Simulation summary

Calculations on a Si dangling bond (backed by two O and one Si) with B in place of the Si near the interface of SiO2 on Si(001) (model 2) (0.9 Å into the amorphous SiO2 from interface 1) with HSE (remark: one site in one model; shallow levels aren't counted) yield a charge state stable for all Fermi levels in the Si band gap of 0.00 e. Calculations on the Si dangling bond backed by N_2O, with added Br, in the interface region of Si₄O₅N₂ on a Si(001) substrate (1.9 Å into the amorphous Si4O5N2 from interface 1) with HISS (remark: one site in one model; shallow levels aren't counted; a lower structure may be missing) yield a charge state stable for all Fermi levels in the Si band gap of 0.00 e.